DFT results

compound	case	method	remark	In 3d BE shift vs. mean In BE of the defect-free film [eV]
a-InGaZnO₄ (cooling rate 3 K/ps)	In atom (with a share of the trapped electrons; neighbours O at 2.09, 2.18, 2.23 and 2.28 Å; nearest metal Zn at 2.81 Å; 1.86 Å from the defect) at an O vacancy (charge 0; the missing O was bonded to 2 In and 1 Zn; nearest metals Zn at 1.6 Å, In at 1.9 Å, In at 1.9 Å, Ga at 3.3 Å and Zn at 3.6 Å)	HSE06 ΔSCF on r²SCAN geometries	not checked against measurements; a learned potential made the glass	-0.08